DFT results

When the reaction Si-CH3 + CH3OH → Si-OCH3 + CH4 of one molecule with one Si-CH3 bond in hydrogenated amorphous SiCN with 39 atomic percent hydrogen (simulated as Si36N22C28H54) (post-reaction structure, single representative site, starting from Si-C length 1.86 Å, attacked Si coordination 3 N + 1 C, leaving C coordination 3 H + 1 Si, angles at C of 109, 112 and 113 deg to the bond) is calculated with r²SCAN+rVV10 (remark: the glass is a bond-switching model), the d(Si–O) between the attacked atom and the O from the molecule is 1.64 Å.